First-principles data

Crystal; Space group; Method; Magnetic moment per atom [Bohr magnetons per atom]
Ti₆CCl₁₂; P1, No. 1; r2SCAN+U; 0.00
UCu4Au; F-43m; r²SCAN; 0.00
Ta₂FeGa₃; P6₃/mmc, No. 194; r²SCAN; 0.00
RbLuMnTe₃; Cmcm, No. 63; r2SCAN+rVV10; 0.00
CsKFe₄S₆; Amm2, No. 38; r²SCAN; 0.00
Rb₂Au₂PaTe₄; C2/m, No. 12; r2SCAN+rVV10; 0.00
Ce₂AtBr₅; Pm, No. 6; r2SCAN+U; 0.25
RbMgUTe3; P21/m; r2SCAN+rVV10; 0.50